| compound | case | method | remark | interatomic distance between bonded C and H atoms [Å] | interatomic distance between bonded C and O atoms [Å] | z − z(top heavy atom of the adsorbate-free surface) [Å] |
|---|---|---|---|---|---|---|
| bare a-Al₂O₃ | C atom (bonded to 3 H and O) of intact adsorbed MeOH, surface coverage 0.90 nm⁻² | r2SCAN+rVV10 | one small patch, and a learned potential made the glass; at best metastable, as a reacted form is lower | 1.09 | 1.45 | 1.1 |